HSE06 predicts that orthorhombic SrZrF6 (Cmme, #67) has a theoretical band-gap energy of 8.7 eV.

HSE06+D3 predicts that orthorhombic SrLu2S4 (Pnma, #62) has a theoretical band-gap energy of 2.5 eV.